DFT results

- Zr6AuSb2 (space group P-62m): DFT (r2SCAN) shear elastic modulus 62.5 GPa, E 160 GPa, Poisson's ratio (μ) 0.28, calculated density 8.17 g/cm³, bulk modulus (K) 121 GPa, Ranganathan–Ostoja-Starzewski anisotropy index 0.12
- GaRh3Ni (space group Cmcm): DFT (r2SCAN) shear elastic modulus 87.9 GPa, E 234 GPa, Poisson's ratio (μ) 0.33, calculated density 11.1 g/cm³, bulk modulus (K) 228 GPa, Ranganathan–Ostoja-Starzewski anisotropy index 2.0
- InZn5Ti6 (space group Immm): DFT (r2SCAN) shear elastic modulus 64.0 GPa, E 161 GPa, Poisson's ratio (μ) 0.26, calculated density 6.29 g/cm³, bulk modulus (K) 112 GPa, Ranganathan–Ostoja-Starzewski anisotropy index 1.2
- Zr2As (space group Pnma): DFT (r2SCAN) shear elastic modulus 67.1 GPa, E 171 GPa, Poisson's ratio (μ) 0.28, calculated density 7.15 g/cm³, bulk modulus (K) 129 GPa, Ranganathan–Ostoja-Starzewski anisotropy index 0.54
- KSbF4 (space group Pmmn): DFT (r2SCAN) shear elastic modulus 12.7 GPa, E 31.5 GPa, Poisson's ratio (μ) 0.24, calculated density 3.71 g/cm³, bulk modulus (K) 20.0 GPa, Ranganathan–Ostoja-Starzewski anisotropy index 1.1
- Cu2CaSr2 (space group P4/mbm): DFT (r2SCAN) shear elastic modulus 14.4 GPa, E 36.8 GPa, Poisson's ratio (μ) 0.28, calculated density 3.78 g/cm³, bulk modulus (K) 27.6 GPa, Ranganathan–Ostoja-Starzewski anisotropy index 0.48
- La5Ru3Ga2 (space group I213): DFT (r2SCAN) shear elastic modulus 23.2 GPa, E 63.2 GPa, Poisson's ratio (μ) 0.36, calculated density 7.78 g/cm³, bulk modulus (K) 75.2 GPa, Ranganathan–Ostoja-Starzewski anisotropy index 0.43
- Y2PdSi3 (space group Fmmm): DFT (r2SCAN) shear elastic modulus 69.5 GPa, E 172 GPa, Poisson's ratio (μ) 0.24, calculated density 5.24 g/cm³, bulk modulus (K) 105 GPa, Ranganathan–Ostoja-Starzewski anisotropy index 0.26
- NiFe8Y3 (space group R-3m): DFT (r2SCAN) shear elastic modulus 56.3 GPa, E 144 GPa, Poisson's ratio (μ) 0.28, calculated density 6.85 g/cm³, bulk modulus (K) 109 GPa, Ranganathan–Ostoja-Starzewski anisotropy index 0.08
- ZnIr6Sc5 (space group Immm): DFT (r2SCAN) shear elastic modulus 82.7 GPa, E 216 GPa, Poisson's ratio (μ) 0.30, calculated density 12.5 g/cm³, bulk modulus (K) 184 GPa, Ranganathan–Ostoja-Starzewski anisotropy index 0.09
- Zn2In2F7 (space group C2/m): DFT (r2SCAN) shear elastic modulus 22.1 GPa, E 59.7 GPa, Poisson's ratio (μ) 0.35, calculated density 5.54 g/cm³, bulk modulus (K) 64.6 GPa, Ranganathan–Ostoja-Starzewski anisotropy index 1.1
- Zn5CuRh6 (space group Immm): DFT (r2SCAN) shear elastic modulus 77.8 GPa, E 206 GPa, Poisson's ratio (μ) 0.33, calculated density 10.6 g/cm³, bulk modulus (K) 198 GPa, Ranganathan–Ostoja-Starzewski anisotropy index 1.2
- Ca4Sb6O19 (space group I23): DFT (r2SCAN) shear elastic modulus 49.1 GPa, E 128 GPa, Poisson's ratio (μ) 0.31, calculated density 5.02 g/cm³, bulk modulus (K) 111 GPa, Ranganathan–Ostoja-Starzewski anisotropy index 1.7
- ordered Hf0.5Zr4.5Zn (space group P4/mmm): DFT (r2SCAN) shear elastic modulus 44.0 GPa, E 114 GPa, Poisson's ratio (μ) 0.30, calculated density 7.30 g/cm³, bulk modulus (K) 95.6 GPa, Ranganathan–Ostoja-Starzewski anisotropy index 0.57
- CsBiSiS4 (space group P21/c): r2SCAN+rVV10 shear elastic modulus 12.0 GPa, E 30.2 GPa, Poisson's ratio (μ) 0.26, calculated density 4.24 g/cm³, bulk modulus (K) 20.3 GPa, Ranganathan–Ostoja-Starzewski anisotropy index 1.5 [lab value: density 4.225 g/cm³ (monoclinic, 153 K, from X-ray cell)]
- ordered Hf0.5Zr1.5Au (space group P4mm): DFT (r2SCAN) shear elastic modulus 51.0 GPa, E 135 GPa, Poisson's ratio (μ) 0.33, calculated density 11.2 g/cm³, bulk modulus (K) 130 GPa, Ranganathan–Ostoja-Starzewski anisotropy index 0.65